DFT results

When CdGeRb2Te4 in #121 is calculated with r2SCAN+rVV10, the density is 5.17 g cm⁻³, the energy relative to competing phases is -28 meV per atom and the crystal binding energy relative to isolated atoms is 2.87 eV/atom.